Computed values

With Boltzmann equation in the hybrid HSE06+D3, with Br's mass set to 35.5, we obtain for BiNdO₂Br₂ (P4mm, tetragonal) (temperature: 300, mass of: Br, mass: 35.5) (remark: relaxed again to a c axis 9% shorter than its try's) a proportion of lattice thermal conductivity due to interband phonon tunnelling at 300 K (Boltzmann transport, HSE06, modified mass for one element) of 3.28 %, a proportion of heat-carrying phonon scattering due to 4-phonon interactions at 300 K (Peierls-Boltzmann equation, HSE06 hybrid functional, one element assigned a different mass) of 7.4 %, a phonon mean free path at 50% cumulative lattice thermal conductivity at 300 K (BTE, HSE06, one element's mass changed) of 14.6 nm, a κ_lat(300 K) along the a axis from the BTE with HSE06 force constants and mass substitution on one element of 5.32 W m⁻¹ K⁻¹, a b-axis lattice thermal conductivity κ_lat at 300 K with mass substitution on one element (HSE06, phonon BTE) of 5.32 W m⁻¹ K⁻¹ and a lattice thermal conductivity along the c axis at 300 K (BTE, HSE06) with the atomic mass of one element altered of 1.05 W m⁻¹ K⁻¹. With Boltzmann equation in the hybrid HSE06, with Mg's mass set to 195, we obtain for Pt₃MgO₆ (Cmmm, orthorhombic) (temperature: 300, mass of: Mg, mass: 195.0) a proportion of lattice thermal conductivity due to interband phonon tunnelling at 300 K (Boltzmann transport, HSE06, modified mass for one element) of 0.92 %, a proportion of heat-carrying phonon scattering due to 4-phonon interactions at 300 K (Peierls-Boltzmann equation, HSE06 hybrid functional, one element assigned a different mass) of 7.7 %, a phonon mean free path at 50% cumulative lattice thermal conductivity at 300 K (BTE, HSE06, one element's mass changed) of 42.1 nm, a κ_lat(300 K) along the a axis from the BTE with HSE06 force constants and mass substitution on one element of 17.59 W m⁻¹ K⁻¹, a b-axis lattice thermal conductivity κ_lat at 300 K with mass substitution on one element (HSE06, phonon BTE) of 13.23 W m⁻¹ K⁻¹ and a lattice thermal conductivity along the c axis at 300 K (BTE, HSE06) with the atomic mass of one element altered of 28.92 W m⁻¹ K⁻¹. With Boltzmann equation in the hybrid HSE06, with Mg's mass set to 4, we obtain for MgB₄ (Pnma, orthorhombic) (temperature: 300, mass of: Mg, mass: 4.0) a proportion of lattice thermal conductivity due to interband phonon tunnelling at 300 K (Boltzmann transport, HSE06, modified mass for one element) of 1.65 %, a proportion of heat-carrying phonon scattering due to 4-phonon interactions at 300 K (Peierls-Boltzmann equation, HSE06 hybrid functional, one element assigned a different mass) of 5.1 %, a phonon mean free path at 50% cumulative lattice thermal conductivity at 300 K (BTE, HSE06, one element's mass changed) of 159.1 nm, a κ_lat(300 K) along the a axis from the BTE with HSE06 force constants and mass substitution on one element of 36.12 W m⁻¹ K⁻¹, a b-axis lattice thermal conductivity κ_lat at 300 K with mass substitution on one element (HSE06, phonon BTE) of 50.99 W m⁻¹ K⁻¹ and a lattice thermal conductivity along the c axis at 300 K (BTE, HSE06) with the atomic mass of one element altered of 36.54 W m⁻¹ K⁻¹. Calculations on Zn₂GeSe₄ (I4̄2m, tetragonal) (temperature: 300, mass of: Se, mass: 32.1) with Boltzmann equation in the hybrid HSE06, with Se's mass set to 32.1 yield a proportion of lattice thermal conductivity due to interband phonon tunnelling at 300 K (Boltzmann transport, HSE06, modified mass for one element) of 0.82 %, a proportion of heat-carrying phonon scattering due to 4-phonon interactions at 300 K (Peierls-Boltzmann equation, HSE06 hybrid functional, one element assigned a different mass) of 10.5 %, a phonon mean free path at 50% cumulative lattice thermal conductivity at 300 K (BTE, HSE06, one element's mass changed) of 128.4 nm, a κ_lat(300 K) along the a axis from the BTE with HSE06 force constants and mass substitution on one element of 7.51 W m⁻¹ K⁻¹, a b-axis lattice thermal conductivity κ_lat at 300 K with mass substitution on one element (HSE06, phonon BTE) of 7.51 W m⁻¹ K⁻¹ and a lattice thermal conductivity along the c axis at 300 K (BTE, HSE06) with the atomic mass of one element altered of 11.57 W m⁻¹ K⁻¹. Calculations on Mg₆TeS₅ (C2/m, monoclinic) (temperature: 300, mass of: Te, mass: 79.0) with Boltzmann equation in the hybrid HSE06, with Te's mass set to 79 yield a proportion of lattice thermal conductivity due to interband phonon tunnelling at 300 K (Boltzmann transport, HSE06, modified mass for one element) of 21.17 %, a proportion of heat-carrying phonon scattering due to 4-phonon interactions at 300 K (Peierls-Boltzmann equation, HSE06 hybrid functional, one element assigned a different mass) of 14.6 %, a phonon mean free path at 50% cumulative lattice thermal conductivity at 300 K (BTE, HSE06, one element's mass changed) of 15.2 nm, a κ_lat(300 K) along the a axis from the BTE with HSE06 force constants and mass substitution on one element of 2.60 W m⁻¹ K⁻¹, a b-axis lattice thermal conductivity κ_lat at 300 K with mass substitution on one element (HSE06, phonon BTE) of 2.07 W m⁻¹ K⁻¹ and a lattice thermal conductivity along the c axis at 300 K (BTE, HSE06) with the atomic mass of one element altered of 2.68 W m⁻¹ K⁻¹. Calculations on pyrochlore Y2Ge2O7 (Fd-3m) (temperature: 300, grain: 20, mass of: Ge, mass: 260.0) with Boltzmann equation in the hybrid HSE06, with Ge's mass set to 260 yield a proportion of lattice thermal conductivity due to interband phonon tunnelling at 300 K (Boltzmann transport, HSE06, modified mass for one element) of 8.38 %, a proportion of heat-carrying phonon scattering due to 4-phonon interactions at 300 K (Peierls-Boltzmann equation, HSE06 hybrid functional, one element assigned a different mass) of 4.8 %, a phonon mean free path at 50% cumulative lattice thermal conductivity at 300 K (BTE, HSE06, one element's mass changed) of 57.0 nm, a κ_lat(300 K) along the a axis from the BTE with HSE06 force constants and mass substitution on one element of 6.97 W m⁻¹ K⁻¹, a b-axis lattice thermal conductivity κ_lat at 300 K with mass substitution on one element (HSE06, phonon BTE) of 6.97 W m⁻¹ K⁻¹ and a lattice thermal conductivity along the c axis at 300 K (BTE, HSE06) with the atomic mass of one element altered of 6.97 W m⁻¹ K⁻¹. With Boltzmann equation in the hybrid HSE06, with Si's mass set to 72.6, we obtain for zinc-blende GeSi (F-43m) (temperature: 300, mass of: Si, mass: 72.6) a proportion of lattice thermal conductivity due to interband phonon tunnelling at 300 K (Boltzmann transport, HSE06, modified mass for one element) of 1.00 %, a proportion of heat-carrying phonon scattering due to 4-phonon interactions at 300 K (Peierls-Boltzmann equation, HSE06 hybrid functional, one element assigned a different mass) of 7.0 %, a phonon mean free path at 50% cumulative lattice thermal conductivity at 300 K (BTE, HSE06, one element's mass changed) of 367.1 nm, a κ_lat(300 K) along the a axis from the BTE with HSE06 force constants and mass substitution on one element of 82.70 W m⁻¹ K⁻¹, a b-axis lattice thermal conductivity κ_lat at 300 K with mass substitution on one element (HSE06, phonon BTE) of 82.70 W m⁻¹ K⁻¹ and a lattice thermal conductivity along the c axis at 300 K (BTE, HSE06) with the atomic mass of one element altered of 82.70 W m⁻¹ K⁻¹. Calculations on chalcopyrite LiGaTe2 (I-42d) (temperature: 300, mass of: Li, mass: 108.0) with Boltzmann equation in the hybrid HSE06, with Li's mass set to 108 yield a proportion of lattice thermal conductivity due to interband phonon tunnelling at 300 K (Boltzmann transport, HSE06, modified mass for one element) of 2.88 %, a proportion of heat-carrying phonon scattering due to 4-phonon interactions at 300 K (Peierls-Boltzmann equation, HSE06 hybrid functional, one element assigned a different mass) of 13.9 %, a phonon mean free path at 50% cumulative lattice thermal conductivity at 300 K (BTE, HSE06, one element's mass changed) of 98.7 nm, a κ_lat(300 K) along the a axis from the BTE with HSE06 force constants and mass substitution on one element of 2.55 W m⁻¹ K⁻¹, a b-axis lattice thermal conductivity κ_lat at 300 K with mass substitution on one element (HSE06, phonon BTE) of 2.55 W m⁻¹ K⁻¹ and a lattice thermal conductivity along the c axis at 300 K (BTE, HSE06) with the atomic mass of one element altered of 3.11 W m⁻¹ K⁻¹. Calculations on Ca3Ga2P4 (C2/c) (temperature: 300, mass of: Ca, mass: 11.6) with Boltzmann equation in the hybrid HSE06, with Ca's mass set to 11.6 yield a proportion of lattice thermal conductivity due to interband phonon tunnelling at 300 K (Boltzmann transport, HSE06, modified mass for one element) of 12.74 %, a proportion of heat-carrying phonon scattering due to 4-phonon interactions at 300 K (Peierls-Boltzmann equation, HSE06 hybrid functional, one element assigned a different mass) of 9.7 %, a phonon mean free path at 50% cumulative lattice thermal conductivity at 300 K (BTE, HSE06, one element's mass changed) of 33.6 nm, a κ_lat(300 K) along the a axis from the BTE with HSE06 force constants and mass substitution on one element of 2.57 W m⁻¹ K⁻¹, a b-axis lattice thermal conductivity κ_lat at 300 K with mass substitution on one element (HSE06, phonon BTE) of 2.67 W m⁻¹ K⁻¹ and a lattice thermal conductivity along the c axis at 300 K (BTE, HSE06) with the atomic mass of one element altered of 2.08 W m⁻¹ K⁻¹. Calculations on Sc₂C₃N₆ (R3̄c, rhombohedral) (temperature: 300, grain: 20, mass of: Sc, mass: 114.8) with Boltzmann equation in the hybrid HSE06, with Sc's mass set to 114.8 yield a proportion of lattice thermal conductivity due to interband phonon tunnelling at 300 K (Boltzmann transport, HSE06, modified mass for one element) of 7.77 %, a proportion of heat-carrying phonon scattering due to 4-phonon interactions at 300 K (Peierls-Boltzmann equation, HSE06 hybrid functional, one element assigned a different mass) of 34.3 %, a phonon mean free path at 50% cumulative lattice thermal conductivity at 300 K (BTE, HSE06, one element's mass changed) of 23.9 nm, a κ_lat(300 K) along the a axis from the BTE with HSE06 force constants and mass substitution on one element of 4.13 W m⁻¹ K⁻¹, a b-axis lattice thermal conductivity κ_lat at 300 K with mass substitution on one element (HSE06, phonon BTE) of 4.13 W m⁻¹ K⁻¹ and a lattice thermal conductivity along the c axis at 300 K (BTE, HSE06) with the atomic mass of one element altered of 6.63 W m⁻¹ K⁻¹. With Boltzmann equation in the hybrid HSE06, with Cd's mass set to 200.6, we obtain for Cd₂MgSe₂S (Cmc2₁, orthorhombic) (temperature: 300, mass of: Cd, mass: 200.6) a proportion of lattice thermal conductivity due to interband phonon tunnelling at 300 K (Boltzmann transport, HSE06, modified mass for one element) of 1.00 %, a proportion of heat-carrying phonon scattering due to 4-phonon interactions at 300 K (Peierls-Boltzmann equation, HSE06 hybrid functional, one element assigned a different mass) of 17.0 %, a phonon mean free path at 50% cumulative lattice thermal conductivity at 300 K (BTE, HSE06, one element's mass changed) of 227.7 nm, a κ_lat(300 K) along the a axis from the BTE with HSE06 force constants and mass substitution on one element of 4.23 W m⁻¹ K⁻¹, a b-axis lattice thermal conductivity κ_lat at 300 K with mass substitution on one element (HSE06, phonon BTE) of 4.39 W m⁻¹ K⁻¹ and a lattice thermal conductivity along the c axis at 300 K (BTE, HSE06) with the atomic mass of one element altered of 4.84 W m⁻¹ K⁻¹. With Boltzmann equation in the hybrid HSE06, with Ca's mass set to 60, we obtain for rock-salt CaPo (temperature: 300, mass of: Ca, mass: 60.0) a proportion of lattice thermal conductivity due to interband phonon tunnelling at 300 K (Boltzmann transport, HSE06, modified mass for one element) of 0.70 %, a proportion of heat-carrying phonon scattering due to 4-phonon interactions at 300 K (Peierls-Boltzmann equation, HSE06 hybrid functional, one element assigned a different mass) of 14.8 %, a phonon mean free path at 50% cumulative lattice thermal conductivity at 300 K (BTE, HSE06, one element's mass changed) of 36.8 nm, a κ_lat(300 K) along the a axis from the BTE with HSE06 force constants and mass substitution on one element of 6.31 W m⁻¹ K⁻¹, a b-axis lattice thermal conductivity κ_lat at 300 K with mass substitution on one element (HSE06, phonon BTE) of 6.31 W m⁻¹ K⁻¹ and a lattice thermal conductivity along the c axis at 300 K (BTE, HSE06) with the atomic mass of one element altered of 6.31 W m⁻¹ K⁻¹. Calculations on CdAsP (Pna2₁, orthorhombic) (temperature: 300, mass of: Cd, mass: 48.0) with Boltzmann equation in the hybrid HSE06, with Cd's mass set to 48 yield a proportion of lattice thermal conductivity due to interband phonon tunnelling at 300 K (Boltzmann transport, HSE06, modified mass for one element) of 0.93 %, a proportion of heat-carrying phonon scattering due to 4-phonon interactions at 300 K (Peierls-Boltzmann equation, HSE06 hybrid functional, one element assigned a different mass) of 8.3 %, a phonon mean free path at 50% cumulative lattice thermal conductivity at 300 K (BTE, HSE06, one element's mass changed) of 195.7 nm, a κ_lat(300 K) along the a axis from the BTE with HSE06 force constants and mass substitution on one element of 8.87 W m⁻¹ K⁻¹, a b-axis lattice thermal conductivity κ_lat at 300 K with mass substitution on one element (HSE06, phonon BTE) of 8.21 W m⁻¹ K⁻¹ and a lattice thermal conductivity along the c axis at 300 K (BTE, HSE06) with the atomic mass of one element altered of 10.58 W m⁻¹ K⁻¹. With Boltzmann equation in the hybrid HSE06, with Ge's mass set to 28.1, we obtain for orthorhombic ZnGeN2 (Pna21) (temperature: 300, mass of: Ge, mass: 28.1) a proportion of lattice thermal conductivity due to interband phonon tunnelling at 300 K (Boltzmann transport, HSE06, modified mass for one element) of 0.35 %, a proportion of heat-carrying phonon scattering due to 4-phonon interactions at 300 K (Peierls-Boltzmann equation, HSE06 hybrid functional, one element assigned a different mass) of 3.4 %, a phonon mean free path at 50% cumulative lattice thermal conductivity at 300 K (BTE, HSE06, one element's mass changed) of 733.9 nm, a κ_lat(300 K) along the a axis from the BTE with HSE06 force constants and mass substitution on one element of 50.00 W m⁻¹ K⁻¹, a b-axis lattice thermal conductivity κ_lat at 300 K with mass substitution on one element (HSE06, phonon BTE) of 50.44 W m⁻¹ K⁻¹ and a lattice thermal conductivity along the c axis at 300 K (BTE, HSE06) with the atomic mass of one element altered of 56.14 W m⁻¹ K⁻¹. With Boltzmann equation in the hybrid HSE06, with Ca's mass set to 87.6, we obtain for ScCa₂SbO₆ (P2₁/c, monoclinic) (temperature: 300, mass of: Ca, mass: 87.6) a proportion of lattice thermal conductivity due to interband phonon tunnelling at 300 K (Boltzmann transport, HSE06, modified mass for one element) of 8.00 %, a proportion of heat-carrying phonon scattering due to 4-phonon interactions at 300 K (Peierls-Boltzmann equation, HSE06 hybrid functional, one element assigned a different mass) of 9.0 %, a phonon mean free path at 50% cumulative lattice thermal conductivity at 300 K (BTE, HSE06, one element's mass changed) of 64.0 nm, a κ_lat(300 K) along the a axis from the BTE with HSE06 force constants and mass substitution on one element of 5.09 W m⁻¹ K⁻¹, a b-axis lattice thermal conductivity κ_lat at 300 K with mass substitution on one element (HSE06, phonon BTE) of 5.18 W m⁻¹ K⁻¹ and a lattice thermal conductivity along the c axis at 300 K (BTE, HSE06) with the atomic mass of one element altered of 5.37 W m⁻¹ K⁻¹. Calculations on RaCu2O2 (I41/amd) (temperature: 300, mass of: Ra, mass: 137.3) with Boltzmann equation in the hybrid HSE06, with Ra's mass set to 137.3 yield a proportion of lattice thermal conductivity due to interband phonon tunnelling at 300 K (Boltzmann transport, HSE06, modified mass for one element) of 10.72 %, a proportion of heat-carrying phonon scattering due to 4-phonon interactions at 300 K (Peierls-Boltzmann equation, HSE06 hybrid functional, one element assigned a different mass) of 14.9 %, a phonon mean free path at 50% cumulative lattice thermal conductivity at 300 K (BTE, HSE06, one element's mass changed) of 11.4 nm, a κ_lat(300 K) along the a axis from the BTE with HSE06 force constants and mass substitution on one element of 3.48 W m⁻¹ K⁻¹, a b-axis lattice thermal conductivity κ_lat at 300 K with mass substitution on one element (HSE06, phonon BTE) of 3.48 W m⁻¹ K⁻¹ and a lattice thermal conductivity along the c axis at 300 K (BTE, HSE06) with the atomic mass of one element altered of 1.92 W m⁻¹ K⁻¹. With Boltzmann equation in the hybrid HSE06, with Cu's mass set to 197, we obtain for delafossite CuLaO₂ (R3̄m, rhombohedral) (temperature: 300, mass of: Cu, mass: 197.0) a proportion of lattice thermal conductivity due to interband phonon tunnelling at 300 K (Boltzmann transport, HSE06, modified mass for one element) of 0.88 %, a proportion of heat-carrying phonon scattering due to 4-phonon interactions at 300 K (Peierls-Boltzmann equation, HSE06 hybrid functional, one element assigned a different mass) of 11.1 %, a phonon mean free path at 50% cumulative lattice thermal conductivity at 300 K (BTE, HSE06, one element's mass changed) of 104.2 nm, a κ_lat(300 K) along the a axis from the BTE with HSE06 force constants and mass substitution on one element of 10.61 W m⁻¹ K⁻¹, a b-axis lattice thermal conductivity κ_lat at 300 K with mass substitution on one element (HSE06, phonon BTE) of 10.61 W m⁻¹ K⁻¹ and a lattice thermal conductivity along the c axis at 300 K (BTE, HSE06) with the atomic mass of one element altered of 20.82 W m⁻¹ K⁻¹. Calculations on ordered MgSn₀.₅Ge₀.₅N₂ (Pc, monoclinic) (temperature: 300, grain: 20, mass of: Ge, mass: 24.3) with Boltzmann equation in the hybrid HSE06, with Ge's mass set to 24.3 yield a proportion of lattice thermal conductivity due to interband phonon tunnelling at 300 K (Boltzmann transport, HSE06, modified mass for one element) of 0.36 %, a proportion of heat-carrying phonon scattering due to 4-phonon interactions at 300 K (Peierls-Boltzmann equation, HSE06 hybrid functional, one element assigned a different mass) of 2.0 %, a phonon mean free path at 50% cumulative lattice thermal conductivity at 300 K (BTE, HSE06, one element's mass changed) of 357.7 nm, a κ_lat(300 K) along the a axis from the BTE with HSE06 force constants and mass substitution on one element of 42.13 W m⁻¹ K⁻¹, a b-axis lattice thermal conductivity κ_lat at 300 K with mass substitution on one element (HSE06, phonon BTE) of 42.69 W m⁻¹ K⁻¹ and a lattice thermal conductivity along the c axis at 300 K (BTE, HSE06) with the atomic mass of one element altered of 44.71 W m⁻¹ K⁻¹. Calculations on CaFe2O4-type Ho₂BaO₄ (temperature: 300, mass of: O, mass: 38.4) with Boltzmann equation in the hybrid HSE06, with O's mass set to 38.4 yield a proportion of lattice thermal conductivity due to interband phonon tunnelling at 300 K (Boltzmann transport, HSE06, modified mass for one element) of 10.64 %, a proportion of heat-carrying phonon scattering due to 4-phonon interactions at 300 K (Peierls-Boltzmann equation, HSE06 hybrid functional, one element assigned a different mass) of 6.1 %, a phonon mean free path at 50% cumulative lattice thermal conductivity at 300 K (BTE, HSE06, one element's mass changed) of 25.2 nm, a κ_lat(300 K) along the a axis from the BTE with HSE06 force constants and mass substitution on one element of 2.81 W m⁻¹ K⁻¹, a b-axis lattice thermal conductivity κ_lat at 300 K with mass substitution on one element (HSE06, phonon BTE) of 6.02 W m⁻¹ K⁻¹ and a lattice thermal conductivity along the c axis at 300 K (BTE, HSE06) with the atomic mass of one element altered of 2.61 W m⁻¹ K⁻¹. Calculations on Cu₂SiSe₃ (Cc, monoclinic) (temperature: 300, mass of: Si, mass: 72.6) with Boltzmann equation in the hybrid HSE06, with Si's mass set to 72.6 yield a proportion of lattice thermal conductivity due to interband phonon tunnelling at 300 K (Boltzmann transport, HSE06, modified mass for one element) of 8.62 %, a proportion of heat-carrying phonon scattering due to 4-phonon interactions at 300 K (Peierls-Boltzmann equation, HSE06 hybrid functional, one element assigned a different mass) of 15.0 %, a phonon mean free path at 50% cumulative lattice thermal conductivity at 300 K (BTE, HSE06, one element's mass changed) of 69.4 nm, a κ_lat(300 K) along the a axis from the BTE with HSE06 force constants and mass substitution on one element of 1.99 W m⁻¹ K⁻¹, a b-axis lattice thermal conductivity κ_lat at 300 K with mass substitution on one element (HSE06, phonon BTE) of 1.96 W m⁻¹ K⁻¹ and a lattice thermal conductivity along the c axis at 300 K (BTE, HSE06) with the atomic mass of one element altered of 2.21 W m⁻¹ K⁻¹. With Boltzmann equation in the hybrid HSE06, with Zn's mass set to 27, we obtain for AlZnSbTe (Pmn2₁, orthorhombic) (temperature: 300, mass of: Zn, mass: 27.0) a proportion of lattice thermal conductivity due to interband phonon tunnelling at 300 K (Boltzmann transport, HSE06, modified mass for one element) of 0.31 %, a proportion of heat-carrying phonon scattering due to 4-phonon interactions at 300 K (Peierls-Boltzmann equation, HSE06 hybrid functional, one element assigned a different mass) of 15.5 %, a phonon mean free path at 50% cumulative lattice thermal conductivity at 300 K (BTE, HSE06, one element's mass changed) of 236.0 nm, a κ_lat(300 K) along the a axis from the BTE with HSE06 force constants and mass substitution on one element of 23.22 W m⁻¹ K⁻¹, a b-axis lattice thermal conductivity κ_lat at 300 K with mass substitution on one element (HSE06, phonon BTE) of 21.80 W m⁻¹ K⁻¹ and a lattice thermal conductivity along the c axis at 300 K (BTE, HSE06) with the atomic mass of one element altered of 21.28 W m⁻¹ K⁻¹. Calculations on VGaO₄ (Cmcm, orthorhombic) (temperature: 300, mass of: Ga, mass: 52.0) with Boltzmann equation in the hybrid HSE06, with Ga's mass set to 52 yield a proportion of lattice thermal conductivity due to interband phonon tunnelling at 300 K (Boltzmann transport, HSE06, modified mass for one element) of 3.48 %, a proportion of heat-carrying phonon scattering due to 4-phonon interactions at 300 K (Peierls-Boltzmann equation, HSE06 hybrid functional, one element assigned a different mass) of 4.0 %, a phonon mean free path at 50% cumulative lattice thermal conductivity at 300 K (BTE, HSE06, one element's mass changed) of 41.0 nm, a κ_lat(300 K) along the a axis from the BTE with HSE06 force constants and mass substitution on one element of 15.04 W m⁻¹ K⁻¹, a b-axis lattice thermal conductivity κ_lat at 300 K with mass substitution on one element (HSE06, phonon BTE) of 11.29 W m⁻¹ K⁻¹ and a lattice thermal conductivity along the c axis at 300 K (BTE, HSE06) with the atomic mass of one element altered of 9.73 W m⁻¹ K⁻¹. Calculations on Zn₇SrO₈ (P3m1, trigonal) (temperature: 300, mass of: Sr, mass: 24.3) with Boltzmann equation in the hybrid HSE06, with Sr's mass set to 24.3 yield a proportion of lattice thermal conductivity due to interband phonon tunnelling at 300 K (Boltzmann transport, HSE06, modified mass for one element) of 4.00 %, a proportion of heat-carrying phonon scattering due to 4-phonon interactions at 300 K (Peierls-Boltzmann equation, HSE06 hybrid functional, one element assigned a different mass) of 7.0 %, a phonon mean free path at 50% cumulative lattice thermal conductivity at 300 K (BTE, HSE06, one element's mass changed) of 65.8 nm, a κ_lat(300 K) along the a axis from the BTE with HSE06 force constants and mass substitution on one element of 11.62 W m⁻¹ K⁻¹, a b-axis lattice thermal conductivity κ_lat at 300 K with mass substitution on one element (HSE06, phonon BTE) of 11.62 W m⁻¹ K⁻¹ and a lattice thermal conductivity along the c axis at 300 K (BTE, HSE06) with the atomic mass of one element altered of 10.86 W m⁻¹ K⁻¹. With Boltzmann equation in the hybrid HSE06, with La's mass set to 88.9, we obtain for MoLaN₃ (C2/c, monoclinic) (temperature: 300, mass of: La, mass: 88.9) a proportion of lattice thermal conductivity due to interband phonon tunnelling at 300 K (Boltzmann transport, HSE06, modified mass for one element) of 10.00 %, a proportion of heat-carrying phonon scattering due to 4-phonon interactions at 300 K (Peierls-Boltzmann equation, HSE06 hybrid functional, one element assigned a different mass) of 5.0 %, a phonon mean free path at 50% cumulative lattice thermal conductivity at 300 K (BTE, HSE06, one element's mass changed) of 15.0 nm, a κ_lat(300 K) along the a axis from the BTE with HSE06 force constants and mass substitution on one element of 3.51 W m⁻¹ K⁻¹, a b-axis lattice thermal conductivity κ_lat at 300 K with mass substitution on one element (HSE06, phonon BTE) of 2.92 W m⁻¹ K⁻¹ and a lattice thermal conductivity along the c axis at 300 K (BTE, HSE06) with the atomic mass of one element altered of 5.24 W m⁻¹ K⁻¹.